Computed values

DFT-r2SCAN predicts that a Zn atom (bonded to 4 O at 1.89 to 2.09 Å) in amorphous In-Zn oxide (In:Zn = 1:2) (defect-free, quenched sample 7) (remark: such values missed their lab check; a learned potential made the glass) has a ⁶⁷Zn NMR quadrupolar coupling parameter C_Q of -28.6 MHz and an asymmetry η_Q of the quadrupole coupling tensor of 0.77.

DFT-r2SCAN gives a Zn atom (bonded to 4 O at 1.92 to 2.26 Å) in amorphous Ga-Zn oxide (Ga:Zn = 1:5) (defect-free, quenched sample 6) (remark: such values missed their lab check; a learned potential made the glass) a ⁶⁷Zn NMR quadrupolar coupling parameter C_Q of 33.6 MHz and an asymmetry η_Q of the quadrupole coupling tensor of 0.39.

HSE06 on r²SCAN geometries gives a Zn atom (bonded to 4 O at 1.93 to 2.13 Å) in Ga-Zn-O in the amorphous phase (Ga:Zn at. ratio 1:2) (quenched structure 4, no defects) (remark: such values missed their lab check; a learned potential made the glass) a ⁶⁷Zn NMR quadrupolar coupling parameter C_Q of 17.1 MHz.

HSE06 on r²SCAN geometries gives a Zn atom (bonded to 4 O at 1.98 to 2.05 Å) in amorphous In-Ga-Zn oxide (In:Ga:Zn = 5:1:6) (defect-free, quenched sample 7) (remark: such values missed their lab check; a learned potential made the glass; the sign means little, as η is near 1) a ⁶⁷Zn NMR quadrupolar coupling parameter C_Q of 14.0 MHz.

HSE06 on r²SCAN geometries predicts that a Zn atom (neighbours O at 1.87, 1.92, 2.11 and 2.17 Å; nearest metal Zn at 3.07 Å; 2.75 Å from the defect) at interstitial H (charge +1; as a hydroxyl; nearest metals Zn at 2.3 Å, Zn at 2.4 Å, Zn at 2.8 Å, Zn at 2.8 Å and Zn at 2.8 Å) in In-Zn-O in the amorphous phase (In:Zn at. ratio 1:5) (remark: such values missed their lab check; a learned potential made the glass; the sign means little, as η is near 1) has a ⁶⁷Zn NMR quadrupolar coupling parameter C_Q of -42.5 MHz and an asymmetry η_Q of the quadrupole coupling tensor of 0.87.

HSE06 on r²SCAN geometries gives a Zn atom (bonded to 4 O; 3.91 Å from the defect) at an O vacancy holding two H (charge +2; as one H on metal and a hydroxyl; the missing O was bonded to 2 Ga and 1 Zn; nearest metals Zn at 1.7 Å, Ga at 1.8 Å, Ga at 3.0 Å, Ga at 3.1 Å and Ga at 3.6 Å) in amorphous Ga-Zn oxide (Ga:Zn = 1:1) (remark: such values missed their lab check; a learned potential made the glass; includes a lasting rearrangement of the glass) a ⁶⁷Zn NMR quadrupolar coupling parameter C_Q of -20.8 MHz.

HSE06 on r²SCAN geometries gives a Zn atom (bonded to 4 O; 3.75 Å from the defect) at an O vacancy (charge 0; the missing O was bonded to 1 In and 2 Ga; nearest metals In at 1.4 Å, Ga at 1.8 Å, Ga at 2.3 Å, In at 3.5 Å and In at 3.5 Å) in amorphous In-Ga-Zn-O (In:Ga:Zn = 3:1:1) (remark: such values missed their lab check; a learned potential made the glass; it may ionize in a larger cell) a ⁶⁷Zn NMR quadrupolar coupling parameter C_Q of 20.8 MHz.

DFT-r2SCAN predicts that a Zn atom (bonded to 4 O; 3.45 Å from the defect) at an O vacancy holding one H (charge -1; as H on metal; the missing O was bonded to 1 Ga and 3 Zn; nearest metals Ga at 1.8 Å, Zn at 2.0 Å, Zn at 2.0 Å, Zn at 2.6 Å and In at 3.3 Å) in amorphous In-Ga-Zn oxide (In:Ga:Zn = 1:3:6) (remark: such values missed their lab check; a learned potential made the glass; it may ionize in a larger cell; metals trap two of the electrons, and in HSE06 such forms are almost never as stable as charge +1) has a ⁶⁷Zn NMR quadrupolar coupling parameter C_Q of 23.0 MHz and an asymmetry η_Q of the quadrupole coupling tensor of 0.50.

HSE06 on r²SCAN geometries predicts that a Zn atom (bonded to 4 O; 3.13 Å from the defect) at an O vacancy holding one H (charge -1; as H on metal; the missing O was bonded to 1 In, 1 Ga and 1 Zn; nearest metals Zn at 1.7 Å, Ga at 1.7 Å, In at 2.3 Å, In at 2.8 Å and Zn at 3.2 Å) in amorphous In-Ga-Zn-O (In:Ga:Zn = 2:1:3) (remark: such values missed their lab check; a learned potential made the glass; it may ionize in a larger cell; metals trap two of the electrons, and in HSE06 such forms are almost never as stable as charge +1) has a ⁶⁷Zn NMR quadrupolar coupling parameter C_Q of 28.8 MHz.

HSE06 on r²SCAN geometries gives a Zn atom (bonded to 4 O; 3.64 Å from the defect) at an O vacancy (charge 0; the missing O was bonded to 1 Ga and 2 Zn; nearest metals Zn at 1.6 Å, Ga at 1.6 Å, Zn at 2.1 Å, Zn at 3.3 Å and Ga at 3.3 Å) in amorphous In-Ga-Zn-O (In:Ga:Zn = 1:1:2) (remark: such values missed their lab check; a learned potential made the glass; includes a lasting rearrangement of the glass) a ⁶⁷Zn NMR quadrupolar coupling parameter C_Q of 47.0 MHz.

HSE06 on r²SCAN geometries predicts that a Zn atom (bonded to 4 O and 1 H; to 4 O without the defect; 1.83 Å from the defect) at an O vacancy holding one H (charge -1; as H on metal; the missing O was bonded to 1 In, 1 Ga and 1 Zn; nearest metals Zn at 1.9 Å, Ga at 1.9 Å, In at 2.2 Å, Ga at 3.2 Å and In at 3.7 Å) in amorphous In-Ga-Zn-O (In:Ga:Zn = 3:2:1) (remark: such values missed their lab check; a learned potential made the glass; metals trap two of the electrons, and in HSE06 such forms are almost never as stable as charge +1) has a ⁶⁷Zn NMR quadrupolar coupling parameter C_Q of -13.2 MHz.

LAK on r²SCAN geometries predicts that a Zn atom (bonded to 5 O; to 4 O without the defect; 3.95 Å from the defect) at an O vacancy holding two H (charge 0; as two H on metals; the missing O was bonded to 1 In and 3 Zn; nearest metals In at 2.0 Å, Zn at 2.1 Å, Zn at 2.1 Å, Zn at 2.3 Å and In at 3.3 Å) in amorphous In-Zn oxide (In:Zn = 1:3) (remark: such values missed their lab check; a learned potential made the glass) has a ⁶⁷Zn NMR quadrupolar coupling parameter C_Q of -22.2 MHz.

DFT-r2SCAN gives a Zn atom (bonded to 4 O; 3.50 Å from the defect) at interstitial H (charge -1; as H on metal; nearest metals Zn at 1.6 Å, Zn at 1.7 Å, In at 3.3 Å, Zn at 3.5 Å and In at 3.6 Å) in In-Zn-O in the amorphous phase (In:Zn at. ratio 1:1) (remark: such values missed their lab check; a learned potential made the glass; usually not the lowest form at this charge; the sign means little, as η is near 1) a ⁶⁷Zn NMR quadrupolar coupling parameter C_Q of -13.9 MHz and an asymmetry η_Q of the quadrupole coupling tensor of 0.96.